DFT results

r2SCAN+rVV10 gives the (01$\bar{1}$8) rhombohedral ordered MgTe$_{0.2}$Se$_{0.8}$ surface (R3m) a surface formation energy of 0.70 J m-2.

GGA-PBEsol gives a neutral N vacancy defect in cubic Zr$_{13}$Nb$_{3}$N$_{16}$ (Pm$\bar{3}$m) a net magnetic moment of the vacancy supercell relative to the pristine supercell of 0.00 μ_B.

r²SCAN predicts that orthorhombic Nb$_{18}$N$_{19}$ (Pmm2) has a ΔH$_{f}$ of -1.30 eV atom⁻¹.

r²SCAN predicts that monoclinic Y$_{4}$Zr$_{3}$Ta$_{4}$C$_{8}$ (C2/m) has a mass per unit volume of 7.87 g/cm³, a signed distance to the hull of all other phases (positive above) of 93 meV/atom, a cohesion energy of 7.28 eV atom⁻¹ and a DOS(E$_{F}$) of 0.30 per eV per atom.

HSE predicts that monoclinic ZnAl$_{2}$SiN$_{4}$ (Cm) has a calculated E$_{g}$ (direct) of 5.25 eV.

r2SCAN+rVV10 predicts that the (10$\bar{1}$3) trigonal MgAuTe$_{2}$ surface (P$\bar{3}$m1) (remark: perhaps lowered by a distortion) has a surface formation energy of 0.29 J m-2.

r²SCAN gives a neutral Cu vacancy defect in tetragonal CuAlSi$_{2}$P$_{4}$ (I$\bar{4}$) (Cu-rich) a formation energy of 1.91 eV.

RPBE predicts that orthorhombic Sc$_{2}$NiGe$_{6}$ (Cmmm) (compare: mixture) has an electronic band gap from the Hammer–Hansen–Nørskov (RPBE) functional of 0.00 eV.

GGA-PBEsol predicts that orthorhombic ScTi$_{2}$O$_{4}$ (Cmmm) has a magnetic moment per atom of 0.00 μ_B/atom.

r2SCAN+U gives LiTl₂CeF₆ (Fm-3m, no. 225) a mass per unit volume of 6.78 g/cm³ and a signed distance to the hull of all other phases (positive above) of 93 meV/atom.

r²SCAN predicts that tetragonal CaCoPt$_{4}$AuSn (P4/mmm) has a shear modulus μ of 60 GPa and a Young's modulus E of 158 GPa.

DD-r2SCANH with spin-orbit coupling gives LiBaMgAlGeN4 (I-4) a DD-r²SCANH E$_{g}$(min. direct) − E$_{g}$(fundamental) of 0.14 eV.